Calculated properties

At the MACE-MPA-0 (machine-learned potential) level, Ca3SbCl3 (Pm-3m) shows an isotropic shear modulus μ (Hill approximation) of 22.25 GPa, a Hill-averaged Young's modulus of 54.61 GPa, a c<sub>11</sub> of 79.19 GPa, a c<sub>12</sub> of 10.46 GPa, a c<sub>44</sub> of 16.51 GPa and a highest zone-center phonon frequency of the computed cell of 247.1 1/cm.